Calculated properties

compound  symmetry  system  functional  remark  result
titanium(IV) sulfide (TiS₂)  P4₂/mnm  at p = 4 GPa  LDA  -  lowest ω_opt(Γ) (< 0 if imaginary) 22.86 cm-1
ordered Cd₀.₆Zn₀.₄S₀.₂Te₀.₈  R3m  -  r2SCAN50+SOC  -  calculated band gap 3.2 eV
Au₂Ag₃  Immm  -  SevenNet-l3i5 (machine-learned potential)  without LO-TO splitting  highest-frequency Γ mode without LO–TO splitting 141 cm-1
Ag₂TiSe₃  Imm2  -  MS-B86bl  -  ΔHf -0.5 eV atom⁻¹